Computed values

Cl4KLiZn in P2_1/m / r²SCAN+rVV10 / electron effective mass at 9° from the normal to the ab plane: 0.45 m0 / electron effective mass along the b axis: 0.49 m0 / effective electron mass at 9° to the a direction: 0.56 m0
Cu2Mg3O14Si4 in C2/c / r²SCAN / effective mass of electrons at an angle of 3° to the crystallographic c axis: 2.7 m0 / me* at 3° from the (100) plane normal: 10 m0 / electron effective mass along the b axis: 18 m0
layered LiCoO2 in R-3m / r²SCAN+U / me* in the ab plane: 1.6 m0 / electron mass parallel to the c-axis: 2.7 m0
Br4CeGdH2 in P-6m2 / r²SCAN+rVV10 / me* in the ab plane: 28 m0
AgCl4KMg in P2_1/m / r²SCAN+rVV10 / a-axis electron effective mass: 0.44 m0 / electron effective mass along the b axis: 0.45 m0 / out-of-plane (⊥ ab) electron effective mass m*: 0.51 m0
Bi2Rb3S6Y in C2/m / r²SCAN+rVV10 / a-axis electron effective mass: 0.42 m0 / electron effective mass along the b axis: 0.45 m0 / out-of-plane (⊥ ab) electron effective mass m*: 6.3 m0
O2Te in Fdd2 / r²SCAN / electron effective mass along the b axis: 0.61 m0 / a-axis electron effective mass: 0.70 m0 / electron mass parallel to the c-axis: 0.83 m0
NbO4Sb in P-1 / r²SCAN / me* at 6° from the (100) plane normal: 1.4 m0 / electron effective mass at 6° from the b axis: 9.3 m0 / out-of-plane (⊥ ab) electron effective mass m*: 38 m0